DFT results

compound & symmetry & theory & result \\
\hline
Sr$_2$Cu$_2$HfS$_5$ & C2/m, no. 12 & r2SCAN with spin–orbit coupling & valence spin splitting 0.00 meV; valence spin splitting coefficient α 0.00 eV Å; conduction spin splitting 0.00 meV; conduction spin splitting coefficient α 0.00 eV Å \\
Ba$_2$PaP$_3$ & C2/m, no. 12 & r2SCAN with spin–orbit coupling & valence spin splitting 0.00 meV; valence spin splitting coefficient α 0.00 eV Å; conduction spin splitting 0.00 meV; conduction spin splitting coefficient α 0.00 eV Å \\
KLiThS3 & Cmcm & r2SCAN with spin–orbit coupling & valence spin splitting 0.00 meV; valence spin splitting coefficient α 0.00 eV Å; conduction spin splitting 0.00 meV; conduction spin splitting coefficient α 0.00 eV Å \\
Rb$_2$CeS$_2$Cl$_2$ & I4/mmm, no. 139 & r2SCAN with spin–orbit coupling & valence spin splitting 0.00 meV; valence spin splitting coefficient α 0.00 eV Å; conduction spin splitting 0.00 meV; conduction spin splitting coefficient α 0.00 eV Å \\
CaGeS$_2$ & Pmn2$_1$, no. 31 & r2SCAN with spin–orbit coupling & valence spin splitting 3 meV; conduction spin splitting 47 meV \\
LiMo2SbO8 & C2/c & r2SCAN with spin–orbit coupling & valence spin splitting 0.00 meV; valence spin splitting coefficient α 0.00 eV Å; conduction spin splitting 0.00 meV; conduction spin splitting coefficient α 0.00 eV Å \\
Tl5AcSe4 & C2/m & r2SCAN with spin–orbit coupling & valence spin splitting 0.00 meV; valence spin splitting coefficient α 0.00 eV Å; conduction spin splitting 0.00 meV; conduction spin splitting coefficient α 0.00 eV Å \\
TiNb$_3$O$_6$ & R$\bar{3}$, no. 148 & r2SCAN with spin–orbit coupling & valence spin splitting 0.00 meV; valence spin splitting coefficient α 0.00 eV Å; conduction spin splitting 0.00 meV; conduction spin splitting coefficient α 0.00 eV Å \\
C$_{12}$H$_{13}$N$_3$O$_6$ & P2$_1$, no. 4 & r2SCAN with spin–orbit coupling & valence spin splitting 0.00 meV; conduction spin splitting 0.00 meV \\
Ag$_9$Ge$_2$O$_8$(NO$_3$) & P1, no. 1 & r2SCAN with spin–orbit coupling & valence spin splitting 3 meV; conduction spin splitting 0.00 meV \\
C$_8$H$_9$N$_3$S & P2$_1$, no. 4 & r2SCAN with spin–orbit coupling & valence spin splitting 0.00 meV; conduction spin splitting 1 meV \\
C20H14Br2 & P21/c & r2SCAN with spin–orbit coupling & valence spin splitting 0.00 meV; valence spin splitting coefficient α 0.00 eV Å; conduction spin splitting 0.00 meV; conduction spin splitting coefficient α 0.00 eV Å \\
Ac$_2$UO$_6$ & Immm, no. 71 & r2SCAN with spin–orbit coupling & valence spin splitting 0.00 meV; valence spin splitting coefficient α 0.00 eV Å; conduction spin splitting 0.00 meV; conduction spin splitting coefficient α 0.00 eV Å \\
demicheleite-(Cl) (BiSCl) & - & r2SCAN with spin–orbit coupling & valence spin splitting 0.00 meV; valence spin splitting coefficient α 0.00 eV Å; conduction spin splitting 0.00 meV; conduction spin splitting coefficient α 0.00 eV Å \\
Fr$_3$LuF$_6$ & I4/m, no. 87 & r2SCAN with spin–orbit coupling & valence spin splitting 0.00 meV; valence spin splitting coefficient α 0.00 eV Å; conduction spin splitting 0.00 meV; conduction spin splitting coefficient α 0.00 eV Å \\
post-perovskite CaSnO$_3$ & - & r2SCAN with spin–orbit coupling & valence spin splitting 0.00 meV; valence spin splitting coefficient α 0.00 eV Å; conduction spin splitting 0.00 meV; conduction spin splitting coefficient α 0.00 eV Å \\